Computed values

* α-cristobalite SiO₂(101) slab bearing 4.9 single silanols (≡Si-OH) per square nanometer of surface, band of the Si-O stretch of OH bonded to Si (mixed with the motion of the slab's own bonds; the higher in wavenumber of 2 such; one mode per cell) at the reacting site before the step O-Hf(C5H5)(NMe2)2* → O-HfH(C5H5)(NMe2)* + MeN=CH2 (earlier: HfCp(NMe2)3 binds at O-H and loses NMe2 as HNMe2), cell covering 1.6 square nanometres: r²SCAN+rVV10 mean bond length ⟨r⟩ of the stretching bonds 1.609 Å, interatomic force constant along the bond axis, from the Cartesian Hessian 27.8 eV/Å², participation of the named motion in the band 62 %
* Si(110) with adsorbed H covering the rest of the surface, band of the antisymmetric Si-H stretch of SiH3 bonded to Si (one mode per cell) at the reacting site after the step SiH3Cl(g) → SiH3* + Cl* (at two bonded surface atoms (bare Si and bare Si)), cell covering 1.3 square nanometres: PBEsol (remark: the product may have lower forms) mean bond length ⟨r⟩ of the stretching bonds 1.500 Å
* bare β-Si3N4(0001), band of the C-H stretch of CH3 bonded to C (mixed with the C-H stretch of CH2 bonded to C and N; the 2nd highest in wavenumber of 3 such; one mode per cell) at the reacting site after the step Hf(NEtMe)4 → Hf(NEtMe)3* + NEtMe*, 1.5 nm² cell: rev-vdW-DF2 (remark: the product may have lower forms) mean bond length ⟨r⟩ of the stretching bonds 1.109 Å
* Ge(100)-(2×1), with one SH and one H on each dimer, and every SH on the same side of the row, band of the Ge-H stretch of GeH bonded to three Ge (4 modes per cell), 1.3 nm² cell: PBEsol mean bond length ⟨r⟩ of the stretching bonds 1.547 Å
* hydroxylated monoclinic ZrO2(-111), with 2.3 terminal OH, 2.3 bridging OH and 2.3 H2O per nm², band of the O-H stretch of hydrogen-bonded OH bonded to two Zr (3 modes per cell), 1.3 nm² cell: PBEsol mean bond length ⟨r⟩ of the stretching bonds 0.996 Å
* hydroxyl-terminated monoclinic HfO₂(-111) with 2.3 terminal and 2.3 bridged OH per nm², band of the symmetric C-H stretch of CH3 bonded to C (one mode per cell) at the reacting site after the step OH* + EtSH → SEt* + H2O, cell covering 1.3 square nanometres: r²SCAN+rVV10 (remark: the product may have lower forms) mean bond length ⟨r⟩ of the stretching bonds 1.094 Å, interatomic force constant along the bond axis, from the Cartesian Hessian 29.5 eV/Å²
* hydroxylated α-Al₂O₃(0001) surface with 15.3 bridging OH groups per nm², band of the C-H stretch of CH bonded to two C (the lower in wavenumber of 2 such; 2 modes per cell) at the reacting site after the step O-H* + Hf(MeCp)2Me(OMe) → O-Hf(MeCp)2(OMe)* + CH4, cell covering 1.4 square nanometres: r²SCAN+rVV10 (remark: the product may have lower forms) mean bond length ⟨r⟩ of the stretching bonds 1.084 Å, interatomic force constant along the bond axis, from the Cartesian Hessian 32.3 eV/Å²
* diamond(111) with one C–H bond at each surface C atom, band of the C-H stretch of CH bonded to three C (4 modes per cell) at the reacting site before the step C-H* + SiMe3(NMe2) → C-SiMe3* + HNMe2, cell covering 0.9 square nanometres: r²SCAN+rVV10 mean bond length ⟨r⟩ of the stretching bonds 1.106 Å, interatomic force constant along the bond axis, from the Cartesian Hessian 26.5 eV/Å²
* AlN(10-10), with one NH2 on each top Al and one H on each top N, band of the antisymmetric N-H stretch of weakly hydrogen-bonded NH2 bonded to Al (3 modes per cell) at the reacting site after the step N-H* + HfCl4 → N-HfCl3* + HCl, 0.9 nm² cell: PBEsol (remark: the product may have lower forms) mean bond length ⟨r⟩ of the stretching bonds 1.025 Å